Simulation summary

Formula  System  Method  Remark  Result
amorphous indium gallium zinc oxide with an atomic ratio of In:Ga:Zn = 1:3:2  O atom (bonded to 1 In, 1 Ga and 1 Zn; 3.62 Å from the defect) at interstitial H (charge -1; as a hydroxyl; nearest metals Ga at 2.4 Å, Zn at 2.7 Å, Ga at 2.9 Å, In at 3.1 Å and In at 3.2 Å)  HSE06 on r²SCAN geometries  such values missed their lab check; a learned potential made the glass; metals trap two of the electrons, and in HSE06 such forms are almost never as stable as charge +1; includes a lasting rearrangement of the glass  nuclear quadrupole coupling constant C_Q of ¹⁷O 5.46 MHz
a-InGaZnO4  O atom (bonded to 1 In, 1 Ga and 2 Zn at 1.90 to 2.23 Å), defect-free, quenched sample 3  LAK on r²SCAN geometries  such values missed their lab check; a learned potential made the glass; the sign means little, as η is near 1  nuclear quadrupole coupling constant C_Q of ¹⁷O 1.87 MHz
amorphous indium gallium zinc oxide with an atomic ratio of In:Ga:Zn = 5:1:6  O atom (bonded to 2 In and 2 Zn; 3.08 Å from the defect) at interstitial H (charge +1; as a hydroxyl; nearest metals Zn at 2.2 Å, Zn at 2.5 Å, In at 2.6 Å, In at 2.7 Å and Ga at 2.9 Å)  r2SCAN  such values missed their lab check; a learned potential made the glass  nuclear quadrupole coupling constant C_Q of ¹⁷O 3.49 MHz; EFG asymmetry parameter η 0.07
amorphous indium gallium zinc oxide with an atomic ratio of In:Ga:Zn = 4:1:1  O atom (bonded to 4 In; 2.81 Å from the defect) at interstitial H (charge -1; as H on metal; nearest metals In at 1.9 Å, In at 2.0 Å, Ga at 2.8 Å, In at 3.0 Å and In at 3.1 Å)  HSE06 on r²SCAN geometries  such values missed their lab check; a learned potential made the glass; usually not the lowest form at this charge  nuclear quadrupole coupling constant C_Q of ¹⁷O 2.36 MHz
amorphous indium gallium zinc oxide with an atomic ratio of In:Ga:Zn = 1:3:6  O atom (bonded to 1 In, 1 Ga and 2 Zn; 2.61 Å from the defect) at an O vacancy holding two H (charge 0; as two H on metals; the missing O was bonded to 1 In, 1 Ga and 1 Zn; nearest metals Ga at 2.2 Å, Zn at 2.2 Å, In at 2.3 Å, Zn at 3.3 Å and Zn at 3.5 Å)  r2SCAN  such values missed their lab check; a learned potential made the glass  nuclear quadrupole coupling constant C_Q of ¹⁷O 2.89 MHz; EFG asymmetry parameter η 0.72
a-In2O3  O atom (bonded to 3 In; 2.04 Å from the defect) at interstitial H (charge +1; as a hydroxyl; nearest metals In at 2.5 Å, In at 2.6 Å, In at 2.9 Å, In at 3.1 Å and In at 3.3 Å)  r2SCAN  such values missed their lab check; a learned potential made the glass; the structure isn't a minimum in HSE06; the sign means little, as η is near 1  nuclear quadrupole coupling constant C_Q of ¹⁷O 4.75 MHz; EFG asymmetry parameter η 0.94
amorphous In-Ga oxide (In:Ga = 3:1)  O atom (bonded to 3 In; 3.07 Å from the defect) at an O vacancy holding one H (charge -1; as H on metal; the missing O was bonded to 2 In and 1 Ga; nearest metals In at 2.0 Å, In at 2.0 Å, In at 3.4 Å, In at 3.4 Å and In at 3.5 Å)  HSE06 on r²SCAN geometries  such values missed their lab check; a learned potential made the glass; metals trap two of the electrons, and in HSE06 such forms are almost never as stable as charge +1  nuclear quadrupole coupling constant C_Q of ¹⁷O 5.66 MHz
amorphous indium gallium zinc oxide with an atomic ratio of In:Ga:Zn = 1:2:1  O atom (neighbours Zn at 1.98 Å (which has 4 O), Zn at 2.00 Å (4 O), In at 2.17 Å (6 O), In at 2.22 Å (5 O); 2.65 Å from the defect) at interstitial H (charge -1; as H on metal; nearest metals In at 1.8 Å, Ga at 2.2 Å, Ga at 2.7 Å, Zn at 3.1 Å and In at 3.1 Å)  r2SCAN  such values missed their lab check; a learned potential made the glass; usually not the lowest form at this charge  nuclear quadrupole coupling constant C_Q of ¹⁷O 2.70 MHz; EFG asymmetry parameter η 0.35
a-Ga2O3  O atom (bonded to 3 Ga; 3.12 Å from the defect) at interstitial H (charge +1; as a hydroxyl; nearest metals Ga at 2.4 Å, Ga at 2.5 Å, Ga at 2.8 Å, Ga at 3.3 Å and Ga at 3.3 Å)  LAK on r²SCAN geometries  such values missed their lab check; a learned potential made the glass; includes a lasting rearrangement of the glass  nuclear quadrupole coupling constant C_Q of ¹⁷O 5.04 MHz
indium gallium oxide (amorphous, 1 In per 1 Ga)  O atom (bonded to 4 In; 3.27 Å from the defect) at interstitial H (charge -1; as a hydroxyl; nearest metals Ga at 2.5 Å, In at 2.6 Å, In at 2.8 Å, In at 2.9 Å and In at 3.0 Å)  r2SCAN  such values missed their lab check; a learned potential made the glass; metals trap two of the electrons, and in HSE06 such forms are almost never as stable as charge +1; includes a lasting rearrangement of the glass  nuclear quadrupole coupling constant C_Q of ¹⁷O 2.28 MHz; EFG asymmetry parameter η 0.18
amorphous indium gallium zinc oxide with an atomic ratio of In:Ga:Zn = 10:1:1  O atom (bonded to 3 In at 2.08 to 2.17 Å), defect-free, quenched sample 3  r2SCAN  such values missed their lab check; a learned potential made the glass  nuclear quadrupole coupling constant C_Q of ¹⁷O 3.15 MHz; EFG asymmetry parameter η 0.34
amorphous indium gallium zinc oxide with an atomic ratio of In:Ga:Zn = 3:1:1  O atom (bonded to 3 In and 1 Ga; to 2 In and 1 Ga without the defect; 3.95 Å from the defect) at an O vacancy holding one H (charge -1; as H on metal; the missing O was bonded to 2 In and 2 Zn; nearest metals Zn at 2.0 Å, In at 2.3 Å, In at 2.4 Å, Ga at 2.5 Å and Zn at 2.6 Å)  LAK on r²SCAN geometries  such values missed their lab check; a learned potential made the glass; it may ionize in a larger cell; metals trap two of the electrons, and in HSE06 such forms are almost never as stable as charge +1; the sign means little, as η is near 1  nuclear quadrupole coupling constant C_Q of ¹⁷O 3.33 MHz